DFT results

compound & symmetry & system & theory & remark & a_iso(¹⁴N) [MHz] & nitrogen-14 anisotropic hyperfine parameter (A∥ − a)/2 [MHz] \\
\hline
wurtzite AlN & P63mc, no. 186 & Ti substituting for Al (Ti_Al), charge -1, spin 1, about C3v symmetry, nucleus: N with 3 Al at 1.84 Å and 1 Ti at 2.22 Å, 2.22 Å from the atom with the most spin & r2SCAN on HSE06 geometries & in a test radical the isotropic part was over 25% off the all-electron value & -1.33 & -0.29 \\